Simulation summary

DFT-r2SCAN run on gallium nitride (GaN), N_i–N_i center, charge 0, C1 symmetry, local vibrational mode: the 6th highest of 7 found about its light atoms, shared by the defect's N and N, in a phonon gap (remark: its lab check passed, but had no case like this) finished: ¹⁴N → ¹⁵N isotope shift of the harmonic frequency with both defect N atoms substituted = -7.1 cm⁻¹
DFT-r2SCAN run on 4H-silicon carbide, C_Si–Sc_Si center, 4H polytype, charge -1, C1 symmetry, local vibrational mode: the highest of 5, mostly of atoms other than the defect's C, in a phonon gap (remark: its lab check passed, but had no case like this) finished: harmonic vibrational frequency shift on substituting ¹³C for the defect's ¹²C = -1.4 cm⁻¹, Δω_harm (¹²C→¹³C, one C at 1.65 Å from defect C) = -14.4 cm⁻¹
DFT-r2SCAN run on CuAu-type In0.5Ga0.5As, C_As–Sn_In center, In and Ga in alternate (001) planes (the real alloy is mostly random), charge 0, Cs symmetry, local vibrational mode: the 2nd highest of 3 finished: harmonic vibrational frequency shift on substituting ¹³C for the defect's ¹²C = -19.2 cm⁻¹
DFT-r2SCAN run on wurtzite AlN (space group P63mc), Hf on Al's site next to interstitial H, charge 0, Cs symmetry, local vibrational mode: the 2nd highest of 3 finished: change in harmonic wavenumber upon deuteration at the defect's H site = -410.7 cm⁻¹, H/D wavenumber ratio in the harmonic approximation on deuteration of the defect = 1.383
DFT-r2SCAN run on HfZrO4 (space group Pc), N on O's site next to Y on Zr's site, polar orthorhombic phase, Hf and Zr in alternate (001) planes, charge +1, at a 3-fold site of O, C1 symmetry, local vibrational mode: the only one, mainly a stretch of O-N (remark: its lab check passed, but had no case like this) finished: harmonic wavenumber shift Δν for ¹⁵N-for-¹⁴N substitution at the defect's nitrogen atom = -19.7 cm⁻¹, Δω_harm (¹⁶O → ¹⁸O at an O site 1.38 Å from the defect N) = -25.3 cm⁻¹
DFT-r2SCAN run on rutile germania, Si_Ge–H_i center, charge +1, Cs symmetry, local vibrational mode: the 3rd highest of 4, a bend or wag of H across its bond to O finished: Δω_harm (¹⁶O → ¹⁸O at an O site 0.99 Å from the defect H) = -4.3 cm⁻¹
DFT-r2SCAN run on indium phosphide (InP), B_In–H_i center, charge +1, C3v symmetry, local vibrational mode: the 3rd highest of 10, a bend or wag of H across its bond to P, 2-fold degenerate finished: change in harmonic wavenumber upon deuteration at the defect's H site = -143.0 cm⁻¹, H/D wavenumber ratio in the harmonic approximation on deuteration of the defect = 1.340
DFT-r2SCAN run on 2H-MoS2 (space group P63/mmc), N on S's site next to Ti on Mo's site, 2H polytype, at the measured lattice, charge -1, Cs symmetry, local vibrational mode: the 2nd highest of 5, mainly a stretch of Ti-N finished: harmonic wavenumber shift Δν for ¹⁵N-for-¹⁴N substitution at the defect's nitrogen atom = -15.9 cm⁻¹, isotope shift of the harmonic wavenumber for ⁴⁶Ti in place of ⁴⁸Ti at a Ti 1.96 Å from the defect's N = 1.5 cm⁻¹
DFT-r2SCAN run on zinc oxide (ZnO), Ga_Zn–N_O center, charge 0, Cs symmetry, local vibrational mode: the highest of 4, mainly a stretch of Ga-N (remark: its lab check passed, but had no case like this) finished: harmonic wavenumber shift Δν for ¹⁵N-for-¹⁴N substitution at the defect's nitrogen atom = -21.6 cm⁻¹
DFT-r2SCAN run on beta-gallium(III) oxide, Be_Ga–Si_Ga center, charge 0, at a 4-fold site of Ga, C1 symmetry, local vibrational mode: the 3rd highest of 4 (remark: its lab check passed, but had no case like this; may lie within the host's longitudinal optical band) finished: isotopic shift Δν in the harmonic approximation (³⁰Si relative to ²⁸Si at the Si atom of the defect) = -8.3 cm⁻¹, Δω_harm (¹⁶O → ¹⁸O at an O site 1.67 Å from the defect Si) = -4.7 cm⁻¹
DFT-r2SCAN run on gallium arsenide (GaAs), Ga_As–Si_As center, charge -1, Cs symmetry, local vibrational mode: the 2nd highest of 3 (remark: the structure may be metastable in r2SCAN; a nearby empty level may soften the modes too much) finished: isotopic shift Δν in the harmonic approximation (³⁰Si relative to ²⁸Si at the Si atom of the defect) = -9.9 cm⁻¹
DFT-r2SCAN run on cubic Y2O3 (space group Ia-3), N on O's site next to Si on Y's site, charge +3, C1 symmetry, local vibrational mode: the 3rd highest of 5 (remark: its lab check passed, but had no case like this) finished: harmonic wavenumber shift Δν for ¹⁵N-for-¹⁴N substitution at the defect's nitrogen atom = -0.5 cm⁻¹, isotopic shift Δν in the harmonic approximation (³⁰Si relative to ²⁸Si at the Si atom of the defect) = -11.7 cm⁻¹, Δω_harm (¹⁶O → ¹⁸O at an O site 1.66 Å from the defect Si) = -11.9 cm⁻¹